Computed values

1. Zn₅Ba₄As₄O₃ [C222₁]: r²SCAN+rVV10 compression modulus 59 GPa
2. Ruddlesden-Popper Fe₂Sr₃O₆ [I4/mmm], transition: Néel: r²SCAN+U fit to orders, Monte Carlo Néel temperature from energy mapping 352 K
3. α-quartz BeF2 [P3121]: r²SCAN+rVV10 enthalpy of formation -3.52 eV atom⁻¹ [experiment: formation enthalpy -1026.8 kJ/mol (quartz type, 298 K)]
4. Ti₂HfN₃ [P6₃/mmc]: r²SCAN enthalpy of formation -1.89 eV atom⁻¹
5. BeSr₂O₃ [Cmce], (021) slab: r²SCAN+rVV10 surface energy γ 1.08 J/m2
6. AlAu₆S₂ [P2₁/m]: r²SCAN (remark: the magnetic order is undecided) total magnetic moment per atom 0.01 μB per atom
7. ScNa₂IO₆ [R3̄]: r²SCAN modulus of rigidity (G) 69 GPa, Young's modulus 177 GPa
8. BaUO₄ (barium monouranate) [Pbcm]: r²SCAN+rVV10 atomic volume 16.0 Å3/atom
9. CsPa3O2N4 [P-3m1]: r²SCAN+rVV10 total magnetic moment per atom 0.00 μB per atom
10. SnSc₂Te [P4/nmm]: r²SCAN compression modulus 62 GPa
11. AgTi₂O [P3̄m1]: r²SCAN enthalpy of formation -1.37 eV atom⁻¹
12. GeS₂ (germanium disulphide) [P4₂/nmc]: r²SCAN+D4 modulus of rigidity (G) 19 GPa, Young's modulus 47 GPa [experiment: GeS2 (amorphous): shear modulus 8.9 GPa, Young's modulus 20 GPa]
13. PbO₂ (plumbic oxide) [Pnnm]: r²SCAN theoretical bandgap energy 0.08 eV [experiment: PbO2 (β, P42/mnm): optical gap 1.7 eV]
14. Cu₄LaBa [P6/mmm]: r²SCAN atomic volume 22.6 Å3/atom
15. SrBa₂Ge₂Si₂Se [Ima2], plane: (1 0 0): r²SCAN+rVV10 ΔEg at 1% in-plane tensile strain 33 meV
16. KCa₆O₈ [P1̄]: r²SCAN (remark: the magnetic order is undecided) total magnetic moment per atom 0.07 μB per atom